Crystal, Symmetry, Case, Theory, Result
Heusler GdAu2In, -, "(110) facet, thickness t = 9.8 Å", DFT-PBEsol, magnetic moment per atom 1.77 μB per atom
Pb2SSe, "Pm, #6", "P incorporated on the S sublattice (site 1 of 3), substituted fraction x = 1/12", SevenNet-l3i5 (machine-learned potential), substitution energy E_sub 1.21 eV